Simulation summary

When Hf$_{3}$Rh$_{3}$SiGe$_{2}$ [P-6] is calculated with MACE-MPA-0 (machine-learned potential) (remark: doubtful: the cell and its end members may not have kept one structure), the E$_{mix}$ (ref. HfRhGe and HfRhSi, both P-62m) is 4.136 meV atom⁻¹.